DFT results

Calculations on Ag2WSe4 (I-42m) with rVV10 yield a calculated smallest direct gap of 1.284 eV.

Calculations on the (110) surface of WPd5Cu4 (P4/mmm) (3.9 Å film) with r²SCAN yield a surface energy of 1.88 J/m2.